Calculated properties

We ran r²SCAN+rVV10 on triclinic C12H19N5O2 in P-1 and found that its C44 is 10.3 GPa, its C55 is 8.3 GPa, its C66 is 12.0 GPa, its C14 is -1.2 GPa, its C15 is 5.9 GPa and its C16 is 2.4 GPa.